DFT results

| compound | space group | case | functional | result |
|---|---|---|---|---|
| C16H6S6 | No. 15 | under 1 GPa pressure | DD-r²SCANH | theoretical lowest direct band-gap energy E_dir 2.774 eV |
| Ca4Bi2O | I4/mmm | +4.5% biaxial strain in the (100) plane | DFT-r2SCAN | theoretical lowest direct band-gap energy E_dir 1.153 eV |
| N2Se3O | No. 9 | - | rev-vdW-DF2 | theoretical lowest direct band-gap energy E_dir 1.550 eV |
| AgAuCl6 | No. 149 | under biaxial strain of +2.25% in the (0001) plane, other dimensions fixed | PBEsol0 | theoretical lowest direct band-gap energy E_dir 1.986 eV |
| SnAuLuS3 | No. 63 | - | DFT-HSE06 | theoretical lowest direct band-gap energy E_dir 1.590 eV |
| AlGa7N8 | No. 8 | under 2 GPa pressure | DFT-r2SCAN | theoretical lowest direct band-gap energy E_dir 2.628 eV |
| AlSiO3 | No. 162 | ε_[1-100] = +1%, uniaxial | DFT-PBEsol | theoretical lowest direct band-gap energy E_dir 5.243 eV |
| NaCd2InS4 | I-42m | - | revM06 | theoretical lowest direct band-gap energy E_dir 3.928 eV |
| CsSe3 | No. 2 | ε_[001] = +2.4%, uniaxial | SCAN+rVV10 | theoretical lowest direct band-gap energy E_dir 1.237 eV |
| GaTlLi2Se4 | No. 121 | shear strain of +4.5% between the [001] and [110] directions | r²SCAN0 | theoretical lowest direct band-gap energy E_dir 2.347 eV |
| Ba3ZrTi2O9 | Amm2 | -0.5% biaxial strain in the (001) plane | GW (G0W0 from r²SCAN) | theoretical lowest direct band-gap energy E_dir 3.728 eV |
| NbTlBa2O6 | No. 148 | - | DFT-HSE06 | theoretical lowest direct band-gap energy E_dir 3.961 eV; total-energy difference E − E_I4/m 0.11 meV/atom |
| Te2I (ditellurium iodide) | No. 12 | shear strain of +4.5% between the [001] and [010] directions | vdW-DF-cx | theoretical lowest direct band-gap energy E_dir 0.702 eV |
| LaTaO4 (lanthanum tantalate) | No. 141 | - | DFT-HSE06 | theoretical lowest direct band-gap energy E_dir 6.184 eV; shear modulus (VRH average) 36.84 GPa; Young's modulus (Voigt–Reuss–Hill average) 100.1 GPa; elastic modulus C11 204.6 GPa; elastic modulus C12 50.63 GPa; elastic modulus C13 77.80 GPa |
| BiNa2Cs | No. 225 | with the lattice vectors of CsNa2Sb | DFT-HSE06 | theoretical lowest direct band-gap energy E_dir 0.711 eV; direction-averaged hole mass mh (harmonic mean) 0.152 m₀ |
| Ti2ZrHfSe8 | - | 2D form | GW (G0W0 from r²SCAN) | theoretical lowest direct band-gap energy E_dir 0.985 eV |